First-principles data

r2SCAN+SOC gives the (100) surface of WTi3C4 (I4/mmm) (4.3 Å film) a WF of 3.5 eV.